DFT results

crystal; space group; method; remark; result
Mg1 Pd6 Pt1; P4/mmm; r²SCAN; -; "volume-normalized absorption cross section of a small nanosphere in water (400–700 nm) 17 μm²/μm³; volume-normalized absorption cross section of a small nanosphere in water (700–1350 nm) 3.4 μm²/μm³"
Sn5 Sr3; Cmcm; r²SCAN; metallic, and in good metals electrons carry most of the heat; "Pugh ratio (K/G) 1.75; speed of sound (longitudinal) 3.35 km s⁻¹; transverse wave speed c_T 1.91 km s⁻¹; mean acoustic wave velocity 2.12 km s⁻¹; Debye temperature 200 K; amorphous limit of the lattice thermal conductivity 0.40 W m⁻¹ K⁻¹"
C₄H₉CdCl₃N₂O; P2₁/c; r²SCAN+rVV10 shifted to the HSE06 gap; -; "refractive index along the c axis at 589 nm 1.67; n_b(589 nm) 1.72; refractive index at 589 nm normal to the bc plane 1.76"
Au1 Bi1 C2 Ti4; P6̄m2; r²SCAN; -; "volume-normalized absorption cross section of a small nanosphere in water (400–700 nm) 15 μm²/μm³; volume-normalized absorption cross section of a small nanosphere in water (700–1350 nm) 5.5 μm²/μm³"
Ge2 Te3; R3̄m; r²SCAN+rVV10; -; "reflectance trough wavelength 560 nm; reflectance R(λ_dip) 41 %"
Fe1 Ir1 Ni1 Ti1; Pmmm; r²SCAN; -; "Re ε_r at 633 nm wavelength 19; ε″(633 nm) 49"
B2 Fe1 Ru5 Zr2; P4/mbm; r²SCAN; -; "elastic shear modulus 130 GPa; Young modulus 332 GPa; Poisson's ratio 0.28; crystallographic density D_x 9.62 g/cm³; hydrostatic bulk modulus 247 GPa; universal anisotropic index 0.06"
Cl2 Cs2 F2 Pd1; Cmmm; r²SCAN + spin-orbit coupling; -; r²SCAN bandgap including SOC 1.95 eV
Ag12Au3Ga; P4/mmm; r²SCAN; -; "interband ε_2 at 0.5 eV 103; interband ε_2 at 0.75 eV 36; interband ε_2 at 1 eV 16; interband ε_2 at 1.25 eV 10; interband ε_2 at 1.5 eV 6.4; interband ε_2 at 2 eV 4.2"
YAu3Al; P21/m; r²SCAN; -; K_0 116 GPa
YScGeO5; C2/c; r²SCAN shifted to the HSE06 gap; -; "direct-transition absorption onset at α = 1 × 10⁴ cm⁻¹ 5.56 eV; theoretical blueshift of the absorption onset from the bandgap 0.21 eV; direct-transition absorption onset at α = 10 × 10⁴ cm⁻¹ 6.46 eV; absorption coefficient at 589 nm from direct transitions 0.00 per μm; ideal solar conversion efficiency of a 0.5 micron thick PV cell without phonon-assisted absorption 0.0 %"
C1 Mg1 Y2; P6₃/mmc; r²SCAN; -; "average Bader volume of Y 18.6 Å^3; average Bader volume of Mg 38.5 Å^3; average Bader volume of C 20.3 Å^3"